Calculated properties

With r²SCAN, we obtain for tetragonal AgAuMn(110) surface in I4mm (film thickness 11.8 Å) a magnetization M of 1.48 Bohr magnetons per atom.
With HSE, we obtain for tetragonal Cs₂F₆MgMn in P4/mmm a magnetization M of 0.50 Bohr magnetons per atom.
With r²SCAN, we obtain for tetragonal CoFeMnNi(100) surface in I4̄m2 (film thickness 6.9 Å) a magnetization M of 2.26 Bohr magnetons per atom.
With r²SCAN, we obtain for the (010) surface of BaMnF4 in Cmc21 (7.5 Å film) (remark: not the ground state) a magnetization M of 0.83 Bohr magnetons per atom.
Calculations on tetragonal Al₂Co₃Mg(110) surface in P4/mmm (film thickness 4.0 Å) with DFT-LDA yield a magnetization M of 0.50 Bohr magnetons per atom.
With HSE12s, we obtain for rhombohedral F₆NiRh(101̄0) surface in R3̄ (film thickness 4.3 Å) a magnetization M of 0.38 Bohr magnetons per atom.
With GGA-PBEsol, we obtain for tetragonal CoCrMn₂ in P4/mmm (remark: doubtful) a magnetization M of 1.20 Bohr magnetons per atom.
Calculations on a (010) film of Fe2CoPt3 (about 11 Å thick ({110} on the underlying tetragonal axes), with Mn for the outermost Fe) with HSE yield a magnetization M of 1.75 Bohr magnetons per atom.
Calculations on orthorhombic AsRhV(100) surface in Pnma (film thickness 9.1 Å) with GGA-PBEsol yield a magnetization M of 0.00 Bohr magnetons per atom.
Calculations on orthorhombic FePd₅(010) surface in Cmmm (film thickness 17.2 Å) with HSE yield a magnetization M of 0.86 Bohr magnetons per atom.
With GGA-PBEsol, we obtain for tetragonal Fe₂Ni₂PdPt(101) surface in P4/mmm (film thickness 7.7 Å) a magnetization M of 1.31 Bohr magnetons per atom.
Calculations on the (010) surface of VNbO4 in Pbcn (17.2 Å film) with r²SCAN yield a magnetization M of 0.33 Bohr magnetons per atom.
With GGA-PBEsol, we obtain for rhombohedral Co₃Cu₃Ni(112̄0) surface in R3m (film thickness 6.2 Å) a magnetization M of 0.83 Bohr magnetons per atom.
Calculations on the (001) surface of FeCo4Ni7 in P-1 (6.0 Å film) with HSE yield a magnetization M of 1.40 Bohr magnetons per atom.
Calculations on orthorhombic Co₄IrRu in Amm2 with r²SCAN yield a magnetization M of 1.19 Bohr magnetons per atom.
Calculations on tetragonal CoFeNiPt(100) surface in I4̄m2 (film thickness 3.7 Å) with GGA-PBEsol yield a magnetization M of 1.52 Bohr magnetons per atom.
Calculations on a 2D sheet of monoclinic CaCl₄Mn in P2/m (2 layers thick) with PBEsol+SOC yield a magnetization M of 0.83 Bohr magnetons per atom.
Calculations on monoclinic CoO₆ReSr₂(010) surface in P2₁/c (film thickness 5.5 Å) with HSE (remark: not the ground state) yield a magnetization M of 0.20 Bohr magnetons per atom.
With HSE, we obtain for a (0001) thin film of Au₃Mn (~9 Å thick) (remark: not the ground state) a magnetization M of 1.23 Bohr magnetons per atom.
With DFT-LDA, we obtain for cubic AlCoTiV(110) surface in F4̄3m (film thickness 4.2 Å) a magnetization M of 0.75 Bohr magnetons per atom.
Calculations on rhombohedral praseodymium aluminate(112̄0) surface (film thickness 5.3 Å) with TASK yield a magnetization M of 0.40 Bohr magnetons per atom.
With DFT-LDA, we obtain for orthorhombic Co₃Fe₂Mn(100) surface in Cmmm (film thickness 8.3 Å) a magnetization M of 2.27 Bohr magnetons per atom.
With HSE, we obtain for tetragonal FeMn₄Ni₄Pt in P4/m a magnetization M of 2.29 Bohr magnetons per atom.
With GGA-PBEsol, we obtain for a (001) thin film of Pd₈PtSn₂ (roughly 12 angstroms thick, using the ordered phase's crystallographic axes, outermost palladium atoms replaced by nickel) a magnetization M of 0.12 Bohr magnetons per atom.
Calculations on tetragonal Au₂Pd₅V(100) surface in I4/mmm (film thickness 7.9 Å) with r²SCAN yield a magnetization M of 0.15 Bohr magnetons per atom.
With HISS, we obtain for trigonal Cl₆CsInV(112̄0) surface in P312 (film thickness 9.8 Å) (remark: not the ground state; doubtful: the result may owe much to the strain of another method's geometry) a magnetization M of 0.33 Bohr magnetons per atom.
With GGA-PBEsol, we obtain for orthorhombic Co₂Pt(100) surface in Pnma (film thickness 5.1 Å) a magnetization M of 1.38 Bohr magnetons per atom.
With HSE, we obtain for the (100) face of triclinic copper(II) tantalate (CuTa₂O₆) in P1̄ (film thickness 7.3 Å) (remark: not the ground state) a magnetization M of 0.11 Bohr magnetons per atom.
With HISS, we obtain for monoclinic Al₂Co₂Ni₃(100) surface in C2/m (film thickness 11.2 Å) (remark: doubtful: the cells may be in different spin or electronic states, so their differences needn't come from the stated change) a magnetization M of 0.66 Bohr magnetons per atom.
With r²SCAN, we obtain for monoclinic ordered Y₂Co₂In₀.₅Ga₀.₅ in C2 a magnetization M of 0.19 Bohr magnetons per atom.
With PBEsol+U+SOC, we obtain for a 2D sheet of monoclinic NiC₄N₂H₈O₄ in C2/m (1L nanosheet) a magnetization M of 0.11 Bohr magnetons per atom.
With HSE, we obtain for tetragonal CaCoGe₂Pd(100) surface in I4̄m2 (film thickness 6.1 Å) (remark: doubtful) a magnetization M of 0.32 Bohr magnetons per atom.